{"formula": "FePt2Ni9", "sg": "P4/mmm", "xc": "DFT (LDA)", "remark": "doubtful: it includes the strain energy of another functional's geometry", "E_f [eV/atom]": -0.01}
{"formula": "BaFe2B2O6", "sg": "I4/mcm", "xc": "PBE+U", "E_f [eV/atom]": -2.49}
{"formula": "trigonal N3 V2", "sg": "#164", "xc": "DFT-r2SCAN", "remark": "doubtful: it includes the strain energy of another functional's geometry", "E_f [eV/atom]": -0.91}
{"formula": "tetragonal Hf2 O6 Sn1 Sr1", "sg": "#123", "xc": "SevenNet-0 (machine-learned potential)", "E_f [eV/atom]": -2.94}
{"formula": "Ag3Li3Sn2", "sg": "Pmm2", "xc": "PBE+SOC", "remark": "doubtful: it includes the strain energy of another functional's geometry", "E_f [eV/atom]": -0.25}
{"formula": "monoclinic Cs1 Eu1 Ga4 H4", "sg": "#10", "xc": "DFT-PBEsol", "E_f [eV/atom]": -0.28}
{"formula": "orthorhombic Fe2 Ni4 Pd1 Pt1", "sg": "#38", "xc": "DFT-PBEsol", "E_f [eV/atom]": -0.09}
{"formula": "monoclinic C1 Ge3 Si3 Ta1", "sg": "#8", "xc": "PET-MAD-S 1.6 (machine-learned potential)", "E_f [eV/atom]": 0.36}
{"formula": "Sn6S3Se2Te", "sg": "P4/mmm", "xc": "DFT-PBEsol", "remark": "doubtful: it includes the strain energy of another functional's geometry", "E_f [eV/atom]": -0.43}
{"formula": "tetragonal Nb1 O6 Sr2 Zr1", "sg": "#123", "xc": "LAK", "remark": "doubtful: it includes the strain energy of another functional's geometry", "E_f [eV/atom]": -3.31}
{"formula": "tetragonal C2 Ge1 In1 Re6", "sg": "#123", "xc": "DFT-PBE", "E_f [eV/atom]": 0.52}
{"formula": "Sr2MnS4", "sg": "I4/mmm", "xc": "PW91", "remark": "doubtful: it includes the strain energy of another functional's geometry", "E_f [eV/atom]": -1.36}